Simulation summary

[r2SCAN+rVV10] CsTbHgSe3 [Cmcm]: field gradient Vzz (Hg) = -18.5 ×10²¹ V/m², field gradient's asymmetry (Hg) = 0.30
[r²SCAN] BiTi8 [#139]: electrons outside the atoms per formula unit = 0.24
[r2SCAN + spin-orbit coupling] ZrAs2 [Pnma] (remark: The undoped crystal's own electrons and holes change the coefficient by 10 μV/K or more up to 10²⁰ per cm³ at 300 K, up to 10²¹ at 600 K and up to 10²¹ at 900 K, and the second set's often at heavier doping and lower temperature too. Those values, of which some even have their sign reversed, hang on the overlap, and on giving electrons and holes the same relaxation time. r2SCAN can close a real gap. HSE06 gives these bands no gap): undoped Seebeck coefficient (c, 600 K) = -14 μV/K, undoped Seebeck coefficient (c, 900 K) = -13 μV/K
[r2SCAN + spin-orbit coupling] Mn4ZrYGe4 [#123]: magnetic anisotropy constant = 0.42 MJ/m³, magnetic anisotropy energy = 0.11 meV per magnetic atom